DFT results

As6GaIn5 (C222) by PBE0 → computed smallest direct gap 1.000 eV
Hf3S2Se2Te2 (P3m1) by TM (remark: doubtful: it includes the strain energy of another functional's geometry) → energy of formation -1.3 eV per atom